Simulation summary

At the WC level, a ZrHfN2(010) slab (space group C2/m) (d_slab = 4.7 Å) shows a DOS within ~0.2 eV of EF of 0.629 states/eV per atom.
At the TASK level, a sheet of SbTeCl (space group P3m1) (1L) shows an effective mass of electrons of 0.18 m_e.
At the r²SCAN+SOC level, a neutral Sn interstitial in SnGe2Si9 (space group Cm) (36-atom cell, from the pure elements) (remark: doubtful: it includes the strain energy of another functional's geometry) shows an E_form of 4.3 eV.
According to TASK, powellite (calcium molybdenum oxide) has a mh* (harmonic average over directions) of 1.967 m_e.